First-principles data

DFT-HSE06 predicts that HgZnGeS4 (I-4) has a calculated smallest direct band-gap energy E_g,dir of 2.46 eV and a calculated E_gap with SO coupling of 2.43 eV.